Calculated properties

Electrons in PbPdO2 (Imma) was studied in r²SCAN+SOC (remark: The undoped crystal's own electrons and holes change the coefficient by 10 μV/K or more up to 10²⁰ per cm³ at 300 K, up to 10²⁰ at 600 K and up to 10²⁰ at 900 K, and the second set's often at heavier doping and lower temperature too. Those values, of which some even have their sign reversed, hang on the overlap, and on giving electrons and holes the same relaxation time. r2SCAN can close a real gap. HSE06 gives these bands a gap of 0.94 eV), where its absolute Seebeck coefficient S(T = 900 K) at doping level N = 1e+18 cm⁻³ equals 9 μV/K, its absolute Seebeck coefficient S(T = 900 K) at doping level N = 1e+19 cm⁻³ equals -1 μV/K, its absolute Seebeck coefficient S(T = 900 K) at doping level N = 1e+20 cm⁻³ equals -92 μV/K and its absolute Seebeck coefficient S(T = 900 K) at doping level N = 1e+21 cm⁻³ equals -140 μV/K. Free carriers (electrons) in silver zinc phosphate (AgZnPO₄) (No. 14) was studied in HSE06+SOC, where its absolute Seebeck coefficient S(T = 900 K) at doping level N = 1e+18 cm⁻³ equals -546 μV/K, its absolute Seebeck coefficient S(T = 900 K) at doping level N = 1e+19 cm⁻³ equals -350 μV/K and its absolute Seebeck coefficient S(T = 900 K) at doping level N = 1e+20 cm⁻³ equals -166 μV/K. Holes in YGaO3 (P63/mmc) was studied in HSE06+SOC, where its absolute Seebeck coefficient S(T = 900 K) at doping level N = 1e+18 cm⁻³ equals 819 μV/K, its absolute Seebeck coefficient S(T = 900 K) at doping level N = 1e+19 cm⁻³ equals 621 μV/K, its absolute Seebeck coefficient S(T = 900 K) at doping level N = 1e+20 cm⁻³ equals 425 μV/K and its absolute Seebeck coefficient S(T = 900 K) at doping level N = 1e+21 cm⁻³ equals 245 μV/K. Within HSE06+SOC, holes in Ag2ZnScF7 (Imm2) (remark: The holes are so heavy that they may hop rather than move in bands, which the calculation assumes) is found to have an absolute Seebeck coefficient S(T = 900 K) at doping level N = 1e+18 cm⁻³ of 824 μV/K, an absolute Seebeck coefficient S(T = 900 K) at doping level N = 1e+19 cm⁻³ of 625 μV/K, an absolute Seebeck coefficient S(T = 900 K) at doping level N = 1e+20 cm⁻³ of 426 μV/K and an absolute Seebeck coefficient S(T = 900 K) at doping level N = 1e+21 cm⁻³ of 224 μV/K. Within HSE06+SOC, positive charge carriers (holes) in alumina (Al₂O₃) (No. 60) is found to have an absolute Seebeck coefficient S(T = 900 K) at doping level N = 1e+18 cm⁻³ of 869 μV/K, an absolute Seebeck coefficient S(T = 900 K) at doping level N = 1e+19 cm⁻³ of 671 μV/K, an absolute Seebeck coefficient S(T = 900 K) at doping level N = 1e+20 cm⁻³ of 474 μV/K and an absolute Seebeck coefficient S(T = 900 K) at doping level N = 1e+21 cm⁻³ of 284 μV/K. Positive charge carriers (holes) in CsLuCdTe₃ (No. 63) was studied in r²SCAN+SOC, where its absolute Seebeck coefficient S(T = 900 K) at doping level N = 1e+18 cm⁻³ equals 584 μV/K, its absolute Seebeck coefficient S(T = 900 K) at doping level N = 1e+19 cm⁻³ equals 387 μV/K, its absolute Seebeck coefficient S(T = 900 K) at doping level N = 1e+20 cm⁻³ equals 202 μV/K and its absolute Seebeck coefficient S(T = 900 K) at doping level N = 1e+21 cm⁻³ equals 64 μV/K. Positive charge carriers (holes) in celestine (strontium sulfate) (No. 62) was studied in r²SCAN+SOC, where its absolute Seebeck coefficient S(T = 900 K) at doping level N = 1e+18 cm⁻³ equals 859 μV/K, its absolute Seebeck coefficient S(T = 900 K) at doping level N = 1e+19 cm⁻³ equals 661 μV/K, its absolute Seebeck coefficient S(T = 900 K) at doping level N = 1e+20 cm⁻³ equals 463 μV/K and its absolute Seebeck coefficient S(T = 900 K) at doping level N = 1e+21 cm⁻³ equals 267 μV/K. Positive charge carriers (holes) in alpha-RhBi₂ was studied in HSE06+SOC, where its absolute Seebeck coefficient S(T = 900 K) at doping level N = 1e+18 cm⁻³ equals -1 μV/K, its absolute Seebeck coefficient S(T = 900 K) at doping level N = 1e+19 cm⁻³ equals 1 μV/K, its absolute Seebeck coefficient S(T = 900 K) at doping level N = 1e+20 cm⁻³ equals 22 μV/K and its absolute Seebeck coefficient S(T = 900 K) at doping level N = 1e+21 cm⁻³ equals 93 μV/K.